| formula | case | theory | remark | d(Ru–C) at the transition state for the bond being cleaved [angstrom] | ν_imag of the transition state (magnitude, slab frozen) [1/cm] | total net Bader charge of the adsorbed species in the TS geometry [e] | zero-point energy contribution to the forward activation barrier [eV] |
|---|---|---|---|---|---|---|---|
| reaction Ru(MeCp)2* → Ru(MeCp)* + (MeCp)* on Ru(0001) precovered with 10.1 H per nm² | slab area 1.59 × 10⁻¹⁴ cm² per cell | rev-vdW-DF2 | the search may have missed a lower arrangement of the layer; DFT didn't follow the whole path | 2.19 | 67 | -0.08 | -0.09 |